compound, space group, case, functional, result
zinc-blende aluminum antimonide(110) surface, -, 6.6 Å slab, SevenNet-0 (machine-learned potential), surface energy per unit area 0.42 J m-2
zirconium ditelluride, P-3m1, "freestanding sheet, number of layers: 2", LDA+SOC, density of states within about 0.2 eV of the Fermi energy 0.358 states/eV per atom
scandium aluminate(11-20) surface, R3c, 7.7 Å slab, PBE, IP 6.58 eV
B3 zirconium carbide, -, "neutral zirconium vacancy, C-rich limit, 32-atom supercell", r2SCAN, formation energy E_f 7.50 eV